Computed values

- pristine W(110), reaction HfCp(NMe2)3 → C11H22HfN3* + H* (by C-H scission; HfCp(NMe2)3 = (cyclopentadienyl)tris(dimethylamido)hafnium) at a full inhibitor layer of ethanethiol (bound by EtSH → C2H5S* + ½ H2; 6.1 per nm²), supercell area 1.48 nm², p_gas = 10 Pa: transition-state theory on rev-vdW-DF2//r2SCAN+rVV10 (remark: not checked against measurements; an unconfirmed saddle; with estimated vibrations) log k (base 10, k in s⁻¹) for the surface reaction from the adsorbed state at 250 °C -19.1